Task: estimate the DFT-r2SCAN result for Cs2PbGe (space group Ibca) (remark: with spin-orbit coupling).
Answer: decomposition energy ΔEd (compound minus competing phases) 45 meV atom⁻¹

Q: What does DFT-r2SCAN give for K2Ba2Bi2WTeO12 (space group P2/m) (remark: with spin-orbit coupling)?
A: The decomposition energy ΔEd (compound minus competing phases) is 35 meV atom⁻¹.